Computed values

According to PBEsol, the (100) face of monoclinic Na5H4F (space group C2/m, No. 12) (thickness t = 9.7 Å) has an electron affinity of 2.06 eV.

At the r2SCAN level, rhombohedral Sc4Zn3Al (space group R-3m, No. 166) shows a volume of 18.7 Å³/atom.

According to HSE12s, a Co substitutional on Cr (Co_Cr) in monoclinic CrWN2 (space group Cm, No. 8) (site fraction 1/8) has a net spin moment of the cell of 0.998 μB and a largest spin moment on one atom of 3.124 μB.

According to SOGGA, an Al substitutional on Hg (Al_Hg) (site 3 of 3) in trigonal ordered Hg0.375Zn0.625S0.75Se0.25 (space group P3m1, No. 156) (site fraction 1/9) (remark: doubtful: it includes the strain energy of another functional's geometry) has a substitution energy of -0.88 eV.

At the HSE06 level, trigonal Ba5Nb4O15 (space group P-3m1, No. 164) shows a formation energy of -3.02 eV/atom.

According to r2SCAN, a Zn substitutional on Al (Zn_Al) in tetragonal ZrIn2Al (space group I4/mmm, No. 139) (site fraction 1/9) has a lattice constant a of 4.140 Å, a lattice constant c of 9.630 Å, a mean distance from the doped site to its 12 nearest neighbours of 3.087 Å and a change in volume per atom of -0.028 %.

According to r2SCAN, a Mn substitutional on Hf (Mn_Hf) in rhombohedral Hf2NiAl3 (space group R-3m, No. 166) (site fraction 1/8) (remark: doubtful: the run may have ended in a false, metastable or unconverged electronic or spin state) has a density of states within about 0.4 eV of the Fermi level of 0.648 states/eV per atom, a net spin moment of the cell of 0.089 μB and a largest spin moment on one atom of 0.017 μB.

According to rev-vdW-DF2, orthorhombic Ti3Ta (space group Imm2, No. 44) (remark: doubtful: it includes the strain energy of another functional's geometry) has a formation energy of 0.07 eV/atom.